Simulation summary

Compound	Symmetry	System	Theory	Closest rhenium–nitrogen distance, charge state +2 [Å]	Rhenium displacement from the lattice site in the +2 charge state [Å]	Closest rhenium–nitrogen distance, charge state +1 [Å]	Rhenium displacement from the lattice site in the +1 charge state [Å]	Closest rhenium–nitrogen distance, charge state 0 [Å]	Rhenium displacement from the lattice site in the 0 charge state [Å]
h-BN	P63/mmc	Re on B's site	hybrid DFT (HSE06)	1.84	1.12	1.87	1.22	1.91	1.36